First-principles data

Compound & Symmetry & Method & Remark & Result \\
\hline
VCrO3 & P1 & r2SCAN+U & - & C24 1.5 GPa; C25 -0.1 GPa; C26 -0.6 GPa; C34 9.2 GPa; C35 4.5 GPa; C36 4.1 GPa \\
Fe14O15 & P-1 & r2SCAN+U & - & C24 4.6 GPa; C25 -3.6 GPa; C26 6.9 GPa; C34 5.8 GPa; C35 -2.5 GPa; C36 -3.5 GPa \\
K2HfF6 & C2/c & r2SCAN & - & C46 -6.8 GPa \\
C4H8Cl2O2Sn & P21/c & r2SCAN+rVV10 & - & C11 17.7 GPa; C12 1.3 GPa; C13 10.1 GPa; C22 38.4 GPa; C23 9.2 GPa; C33 21.1 GPa \\
Pt3RhMg4 & P4/mmm & r2SCAN & elastically unstable & C11 115 GPa; C12 167 GPa; C13 111 GPa; C33 201 GPa; C44 84.8 GPa; C66 88.7 GPa \\
NbTi2Si & Cmcm & r2SCAN & - & C11 226 GPa; C12 94.6 GPa; C13 128 GPa; C22 295 GPa; C23 91.0 GPa; C33 266 GPa \\
SrSmCuS3 & Pnma & r2SCAN & - & C11 116 GPa; C12 25.7 GPa; C13 38.0 GPa; C22 135 GPa; C23 36.0 GPa; C33 78.9 GPa \\
Pt2La3Si4 & C2/m & r2SCAN & - & C44 50.1 GPa; C55 60.5 GPa; C66 51.1 GPa; C15 -17.4 GPa; C25 -11.1 GPa; C35 -20.9 GPa \\